Computed values

We ran HSE06-D3(BJ) on r²SCAN+rVV10 geometries on R-stacked bilayer MoS$_2$ halfway between the AbA BcB and AbA CaC stackings (out-of-plane pressure of 0.5 GPa, stacking labeled bottom to top, anions in uppercase) (remark: not checked against measurements; sensitive to the layer spacing, which this method didn't relax) and found that its relative stacking enthalpy (AbA BcB set to zero) is 27.22 meV per unit cell.
We ran r²SCAN+rVV10 on R-stacked bilayer MoSe$_2$ halfway between the AbA BcB and AbA CaC stackings (out-of-plane pressure of 2 GPa, stacking labeled bottom to top, anions in uppercase) (remark: not checked against measurements) and found that its relative stacking enthalpy (AbA BcB set to zero) is 27.24 meV per unit cell and its interlayer distance between facing atomic planes is 3.133 angstrom.